| formula | case | method | remark | binding energy (positive if bound) relative to interstitial H 5.9 Å into the amorphous SiO2 (Fermi level at the CBM of β-Ga2O3) [eV] |
|---|---|---|---|---|
| (V_O + H) near the interface of β-Ga₂O₃(2̄01) with overlying amorphous SiO₂ | 1.0 Å from interface 1 on the β-Ga₂O₃ side | HSE06 hybrid DFT | one site in one model; not checked against measurements | 0.49 |